[HSE06] WRh4 in I4/mmm, #139: lowest q = 0 optical phonon frequency ν_opt (minus sign if imaginary) = 96.32 cm^-1
[r²SCAN+SOC] V3Mo3Sb2 in R32, #155: E_f = -0.15 eV per atom
[r²SCAN] CrRu2Sn in R-3m, #166: net spin moment = 0.00 μB per atom
[HSE06] BeCuF4 in P21/c, #14 (remark: without LO-TO splitting): top zone-centre optical mode = 699 cm^-1
[PBEsol] HfRh3B in Pm-3m, #221: lowest q = 0 optical phonon frequency ν_opt (minus sign if imaginary) = 107.5 cm^-1
[TPSS] AlNb2W3 in P4/mmm: mean atomic volume = 16.3 Å³ per atom
[mTASK] GaAl4N5 in R3m, #160, at a pressure of 4 GPa: theoretical direct gap Eg,dir = 4.651 eV
[PBEsol] GeNi3Si2 in P4mm, #99 (remark: without LO-TO splitting): top zone-centre optical mode = 401 cm^-1
[PET-OMAD-S (machine-learned potential)] CdZn3W4O16 in P2: mean atomic volume = 11.3 Å³ per atom
[PET-OMat-S (machine-learned potential)] Ca2PtInN in P4/mmm, #123: mean atomic volume = 20.9 Å³ per atom
[B3LYP+SOC] FrPbF3 in R3c, #161: shear modulus (VRH average) = 5.67 GPa, modulus of elasticity (Hill average) = 15.59 GPa, C11 = 28.93 GPa, C12 = 18.08 GPa, C13 = 14.88 GPa, C33 = 34.66 GPa
[mBJ] KBeSb in P63/mmc, #194: directionally averaged hole effective mass (harmonic mean) = 0.342 m_0